1. LaPtCu₂Ga₂ in Cmmm: DFT (r2SCAN) enthalpy of formation -0.6 eV/atom
2. CeMgSi₂ in I4₁/amd: DFT (r2SCAN) mean atomic volume 21 A^3/atom
3. NbFe4Zn in F-43m: DFT (r2SCAN) interband contribution to ε2 at 0.5 eV 66, interband contribution to ε2 at 0.75 eV 71, interband contribution to ε2 at 1 eV 51, interband contribution to ε2 at 1.25 eV 34, interband contribution to ε2 at 1.5 eV 38, interband contribution to ε2 at 2 eV 27
4. YMg₂Zn₂ in I4/mmm: DFT (r2SCAN) L* (CIELAB colour) 84, a* 1, colour coordinate b* 11, C* 11